| compound | symmetry | system | method | result | observed |
|---|---|---|---|---|---|
| Cs2MgCl4 | I4/mmm | (100) surface, 10.1 Å film | MVS | theoretical direct band gap 5.962 eV | - |
| Li2PtF6 (lithium hexafluoroplatinate(IV)) | P4_2/mnm | - | PBEsol | theoretical direct band gap 2.541 eV | - |
| (010) Ba2HfOS3 surface | Immm | 10.0 Å thick layer | HSEsol | theoretical direct band gap 2.666 eV | - |
| (11-20) ordered ZnS0.5Te0.5 surface | R3m | 8.1 Å thick layer | HSE06@PBE | theoretical direct band gap 2.700 eV | - |
| (11-20) CsHgInCl6 surface | P312 | 13.5 Å thick layer | HSE06 | theoretical direct band gap 4.326 eV | - |
| La2Se3 (lanthanum(III) selenide) | P2_1/m | (110) surface, 11.3 Å thick layer | HISS | theoretical direct band gap 2.341 eV | bulk La2Se3 (I-43d): band gap 2.3 eV |
| (001) scheelite lutetium phosphate surface | - | 5.5 Å thick layer | r2SCAN | theoretical direct band gap 5.433 eV | bulk LuPO4 (I41/amd): band gap 8.27 eV (approximate value) |
| (010) KCNSe surface | P2_1/c | 3.7 Å thick layer | LDA | theoretical direct band gap 3.581 eV | - |
| ordered MgBr0.5I1.5 | Pm | freestanding sheet, 1L nanosheet | HSE06+D3 | theoretical direct band gap 4.673 eV; harmonic mean of the directional hole effective masses 0.480 mₑ | - |
| pyrite-type FeTe2 | Pa-3 | (001) surface, 9.3 Å film | LDA | theoretical direct band gap 0.146 eV | - |
| (010) CuInSTe surface | Cc | 4.1 Å thick layer | HSE03 | theoretical direct band gap 2.065 eV | - |
| BaZnO2 (barium zincate) | Pnma | (100) surface, 6.0 Å thick layer | HSE06 | theoretical direct band gap 2.872 eV | - |